Simulation summary

CdZnSSe (Pm), (010) surface, 18.1 Å film
functional: MACE-MPA-0 (machine-learned potential)
γ_surf: 0.23 J/m²

Hf3PTe3 (010) surface (P2_1/m), 9.6 Å film
functional: DFT-HSE06
remark: doubtful: it includes the strain energy of another functional's geometry
γ_surf: 1.00 J/m²

Au3Ag2 (110) surface (I4/mmm), 4.0 Å film
functional: DFT-r2SCAN
γ_surf: 1.06 J/m²

SrMgIrO6 (P312), (11-20) surface, 7.8 Å film
functional: DFT-HSE06
remark: doubtful: it includes the strain energy of another functional's geometry
γ_surf: 0.00 J/m²

FeCoPt4Ni2 (100) surface (I4/mmm), 5.7 Å film
functional: MACE-MPA-0 (machine-learned potential)
γ_surf: 2.02 J/m²

IrGe4 (001) surface (Ccce), 8.5 Å film
functional: PET-MAD-S 1.6 (machine-learned potential)
γ_surf: 1.15 J/m²

Sr4Ag (110) surface (Fdd2), 10.4 Å film
functional: DFT-PBEsol
γ_surf: 0.42 J/m²

TaPt4 (101) surface (I4/m), 13.3 Å film
functional: OFR2
remark: doubtful: it includes the strain energy of another functional's geometry
γ_surf: 2.36 J/m²